Calculated properties

At the DFT (PBEsol) level, CdHgZn$_2$S$_4$ (Cm) (-3% biaxial strain in the (100) plane) shows a unit-cell edge length a of 13.57 Å, a lattice parameter b of 3.831 Å, a c lattice constant of 6.626 Å, a density of 5.589 g/cc, an avg. NN distance r$_{NN}$ of 2.350 Å and a distance from mercury to the closest atom in its first coordination shell of 2.477 Å.
According to DFT (PBEsol), CsLiTa$_2$O$_6$ (Fm-3m) (remark: doubtful) has a hole effective mass (harmonic mean over directions) of 1.548 mₑ.